First-principles data

Formula, Symmetry, Case, Theory, Remark, Result
"Pt (111), bare", -, "reaction Mo(MeCp)(CO)2(NO) → Mo(MeCp)(CO)(NO)* + CO* (Mo(MeCp)(CO)2(NO) = dicarbonyl(methylcyclopentadienyl)(nitrosyl)molybdenum), 1.07 nm² cell", r2SCAN+rVV10, its electronic state is in doubt, dTS(Mo–C) of the bond cleaved in the reaction 2.63 angstrom; lower limit on the imaginary-mode wavenumber at the TS 201 cm-1; zero-point energy of the transition state less that of the separated reactants -0.02 eV
"hydroxylated monoclinic HfO2(-111), with 2.3 terminal OH and 2.3 bridging OH per nm²", -, "Cl atom (in C3H7Cl2Si; bonded to Si; accepting an H bond from O) of reacted Si(nPr)Cl3 (split into C3H7Cl2Si (on Hf and O) and Cl (on Hf)), coverage 0.76 per nm²", HSE06 ΔSCF on r2SCAN+rVV10 geometries, not checked against measurements; other products may be lower, core-level Cl 2p3/2 binding-energy shift (relative to Cl bonded to Si in gaseous Si(nPr)Cl3) -1.03 eV
Ta, Im-3m, "jump of one solute Al atom into a neighboring Ta vacancy, 2.86 Å jump with fractional vector 0.5, 0.5, 0.5", r2SCAN, not checked against measurements, activation barrier for the jump 0.76 eV
"thermal ALD of NiSi on Ni/Si-terminated NiSi(111) from Ni(iPr-dad)2, then SiH4, then H2", -, "doses: 10 Pa for 2 s then 100 Pa for 10 s then 100 Pa for 10 s, with 5 s purges, iPr-dad: 1,4-diisopropyl-1,4-diazabutadiene", a mean-field microkinetic model on optB88-vdW//rev-vdW-DF2 (worse than guessing on published processes), "this model missed its lab check; growth from the precursor alone may be false; the model has no sink for the precursor's carbon, so any that stays limits growth; no growth of NiSi, with solid Si3N4 favoured; that may be false, as this functional puts deposition too far uphill; not yet steady", net Ni deposition per ALD cycle at 100 °C 0.00 atoms/nm²; net Si deposition per ALD cycle at 100 °C 0.028 atoms/nm²
amorphous SiO2 surface with OH at an areal density of 4.1 nm⁻², -, "surface O atom (bonded to Si, and to Al of the adsorbate; 0.4 Å below the adsorbate-free surface's top heavy atom; one of 3 alike) beside the adsorbed product of the step O-H* + (O)2AlCl* → (O)3Al* + HCl (earlier: AlCl3 monomer binds at O-H and loses Cl as HCl, then the grafted group loses Cl as HCl to another O-H), coverage 0.69 per nm²", PBEsol ΔSCF on r2SCAN+rVV10 geometries, "its lab check passed, but had no case like this; one small patch, and a learned potential made the glass; the surface is metastable, as it has a lower form; the product may have lower forms", "O 1s core ionization energy (relative to the vacuum level of the surface with no adsorbate, calibrated using one experimental peak) 537.47 eV; O 1s binding energy shift relative to the substrate peak -0.69 eV"
the reaction 11/2 AlH3(N(CH3)3)(g) + TaF5(g) → Al3Ta(s) + 5/2 AlHF2(g) + 11/2 N(CH3)3(g) + 7 H2(g), -, -, CCSD(T) with measured sublimation enthalpies and rev-vdW-DF2's formation energy of the solid, -, ΔHr at 298 K -1.29 eV
wurtzite AlN with Ga on 4.17% of the cation sites and La on 4.17% of the cation sites, -, "stress-free, one quasi-random Al44Ga2La2N48 cell", HSE06, -, "low-frequency dielectric constant for E ⊥ c, clamped cell 8.57; static dielectric tensor component ε33 at fixed strain 10.13"
"Hf0.5Zr0.5O2, tetragonal, S.G. P42/nmc, 6.25% of cation sites occupied by Si", -, "clamped to the polar phase's (001) plane at +1% biaxial strain, in its own lowest orientation, one quasi-random Hf15Zr15Si2O64 cell", r2SCAN, "not checked against measurements; the tetragonal cell is distorted, and is tetragonal only on average", shortest axis of the pseudocubic unit cell 5.030 angstrom; intermediate edge length of the pseudocubic cell 5.085 angstrom; largest pseudocubic lattice parameter 5.373 angstrom
the reactant complex of the gas-phase reaction CoCp(CO) + Si(OH)(CH3)(OSiH3)2 → CoH(OSi(CH3)(OSiH3)2)Cp(CO), -, triplet; second reactant: a molecular model of a silanol beside a methyl; surface modeled: a low-k organosilicate, r2SCAN-D4//ωB97X-D3(BJ), not checked against measurements, enthalpy at 298 K with respect to the infinitely separated reactants -44.2 kJ mol⁻¹
"Y-doped monoclinic ZrO2 (P21/c) with 6.25% of cation sites doped, charge-compensating O vacancies on 1.56% of O sites and uncompensated O vacancies on a further 1.56%", -, "stress-free, one quasi-random Zr30Y2O62 cell", HSE06, not checked against measurements, mean static dielectric constant at fixed strain 19.0; average high-frequency dielectric constant ε∞ 4.59; smallest principal value of εr^S (static) 16.5; intermediate principal static κ at fixed strain 19.3; highest principal component of the static clamped-strain permittivity 21.2
cobalt, P63/mmc, "H atoms dispersed at random in the lattice interstices, 3.1 per 100 lattice sites, begun with parallel moments", PBEsol, -, site-averaged absolute magnetic moment 1.51 μB; highest absolute value of the atom-resolved magnetic moments mi 1.62 μB
an adlayer of CN on Si-terminated NiSi2(111), -, 1.15 nm² cell, rev-vdW-DF2, not checked against measurements; the surface itself rearranges; at best metastable in rev-vdW-DF2; lies above a mixture of thinner and denser layers in rev-vdW-DF2, "E_f/adsorbate (mean) at 9.5 per nm², gas references CH4, NH3 and H2 2.95 eV"
gaseous VBr, -, name: vanadium monobromide, B2GP-PLYP-D3(BJ)//ωB97X-D3(BJ), "not checked against measurements; not a one-electron transition, so may not be a spectrum's first strong band", ionisation energy (vertical) 7.38 eV
"nitrogen-doped polar orthorhombic ZrO2 (space group Pca2_1), N on 3.12% of anion sites, compensating V_O on 1.56% of O sites", -, "stress-free, Zr32O61N2 cell", r2SCAN+rVV10, not checked against measurements, average high-frequency dielectric constant ε∞ 5.14
reduced-density amorphous InGaZnO4 (ρ = 5.53 g cm⁻³), -, "O atom (bonded to 2 Ga and 1 Zn at 1.86 to 1.95 Å), defect-free, quenched sample 6", HSE06 on r2SCAN geometries, such values missed their lab check; a learned potential made the glass, NQCC C_Q for ¹⁷O 4.84 MHz
surface reaction CCCHCHCHCHCHO* + O* ⟶ CCCHCHCHCHCO* + OH* on the Cu(111) slab, -, -, r2SCAN+rVV10//rev-vdW-DF2, not checked against measurements, ΔrE for separately adsorbed species 0.34 eV